Calculated properties

We ran r2SCAN with spin–orbit coupling on tetragonal LiAuGa$_{2}$S$_{4}$ (I-4) and found that its energy separation of the spin-split valence bands is 73 meV, its conduction-band spin splitting is 0.00 meV and its spin-splitting strength α in the conduction band is 0.13 eV Å. We ran r2SCAN with spin–orbit coupling on tetragonal barium peroxide and found that its energy separation of the spin-split valence bands is 0.00 meV, its valence-band spin-splitting constant is 0.00 eV Å, its conduction-band spin splitting is 0.00 meV and its spin-splitting strength α in the conduction band is 0.00 eV Å. We ran r2SCAN with spin–orbit coupling on monoclinic Y$_{2}$Ag$_{3}$BiSe$_{6}$ (C2/m) and found that its energy separation of the spin-split valence bands is 0.00 meV, its valence-band spin-splitting constant is 0.00 eV Å, its conduction-band spin splitting is 0.00 meV and its spin-splitting strength α in the conduction band is 0.00 eV Å. We ran r2SCAN with spin–orbit coupling on orthorhombic Ag$_{3}$VS$_{4}$ (Pmn2$_{1}$) and found that its energy separation of the spin-split valence bands is 0.00 meV, its valence-band spin-splitting constant is 0.09 eV Å and its conduction-band spin splitting is 7 meV. We ran r2SCAN with spin–orbit coupling on rhombohedral Li$_{3}$Y$_{3}$SnS$_{8}$ (R-3m) and found that its energy separation of the spin-split valence bands is 0.00 meV, its valence-band spin-splitting constant is 0.00 eV Å, its conduction-band spin splitting is 0.00 meV and its spin-splitting strength α in the conduction band is 0.00 eV Å. When monoclinic Ca$_{2}$Mg(AsO$_{4}$)$_{2}$·2H$_{2}$O (P2$_{1}$/c) is calculated with r2SCAN with spin–orbit coupling, the energy separation of the spin-split valence bands is 0.00 meV, the valence-band spin-splitting constant is 0.00 eV Å, the conduction-band spin splitting is 0.00 meV and the spin-splitting strength α in the conduction band is 0.00 eV Å. When CaPb3Cl4F4 (P4mm) is calculated with r2SCAN with spin–orbit coupling, the energy separation of the spin-split valence bands is 2 meV, the conduction-band spin splitting is 0.00 meV and the spin-splitting strength α in the conduction band is 0.05 eV Å. We ran r2SCAN with spin–orbit coupling on trigonal strontium borophosphate (P3$_{1}$21) and found that its energy separation of the spin-split valence bands is 0.00 meV and its conduction-band spin splitting is 0.00 meV. We ran r2SCAN with spin–orbit coupling on monoclinic Ca$_{2}$AlGeAs (P2$_{1}$/m) and found that its energy separation of the spin-split valence bands is 0.00 meV, its valence-band spin-splitting constant is 0.00 eV Å, its conduction-band spin splitting is 0.00 meV and its spin-splitting strength α in the conduction band is 0.00 eV Å. We ran r2SCAN with spin–orbit coupling on monoclinic KCeAgTe$_{3}$ (P2$_{1}$/m) and found that its energy separation of the spin-split valence bands is 0.00 meV, its valence-band spin-splitting constant is 0.00 eV Å, its conduction-band spin splitting is 0.00 meV and its spin-splitting strength α in the conduction band is 0.00 eV Å. When monoclinic C$_{2}$H$_{12}$Br$_{4}$HgN$_{6}$ (C2/c) is calculated with r2SCAN with spin–orbit coupling, the energy separation of the spin-split valence bands is 0.00 meV, the valence-band spin-splitting constant is 0.00 eV Å, the conduction-band spin splitting is 0.00 meV and the spin-splitting strength α in the conduction band is 0.00 eV Å. When cubic TiSnF$_{6}$ (Fm-3m) is calculated with r2SCAN with spin–orbit coupling, the energy separation of the spin-split valence bands is 0.00 meV, the valence-band spin-splitting constant is 0.00 eV Å, the conduction-band spin splitting is 0.00 meV and the spin-splitting strength α in the conduction band is 0.00 eV Å.